Computed values

BaGaPO in P3m1, no. 156; DFT-PBEsol; static k value 14.9
WCoPt in Imm2, no. 44, -1% uniaxial strain parallel to [010]; DFT-r2SCAN; a-axis length 2.711 Å; unit-cell edge length b 3.666 Å; c-axis lattice parameter 8.220 Å; calculated density 17.80 g/cc; average nearest-neighbor distance 2.602 Å; minimum first-shell distance around Pt 2.639 Å
ScAlN2 in P4/mmm, +1.2% biaxial strain in the (001) plane; PET-MAD-S 1.6 (machine-learned potential); energy relative to the unstrained structure 3.922 meV per atom; mean in-plane stress σ∥ (positive = tensile) 5.091 GPa
Rb2ThSnS4 in P2/m, no. 10; HISS+SOC; mean atomic volume 29.5 A^3/atom
AlPd2Ga in Cmcm; HSEsol; theoretical band gap Eg 0.00 eV
Sn2PtS3Se3 in Cm, no. 8, pressurized to 1 GPa; rVV10; theoretical band gap Eg 0.36 eV
BAl2As3 in P3m1, no. 156; DFT-r2SCAN; calculated density 4.027 g/cc; average nearest-neighbor distance 2.270 Å; a-axis length 3.814 Å; c-axis lattice parameter 9.480 Å; average B-site bond length (4 nearest neighbors) 2.242 Å
Ca2PbWO6 in C2/m, no. 12; DFT-r2SCAN (remark: doubtful: the cell and its end members may not have kept one structure); ΔE_mix vs. C2/m Ca3WO6 and C2/m Pb3WO6 62.91 meV per atom